Calculations on one impact of a neutral 5 eV Cl atom on Mo(110) without adsorbates (normal incidence, aimed 0.1 Å from the topmost Mo atom, impact parameters 0.10 Å to top-layer Mo and 1.47 Å to Mo lying 2.1 Å below the top, slab temperature 0 K) with r²SCAN molecular dynamics (remark: not checked against measurements; one trajectory, not a mean) yield a lateral kinetic energy of the reflected Cl (as it comes clear) of 0.15 eV.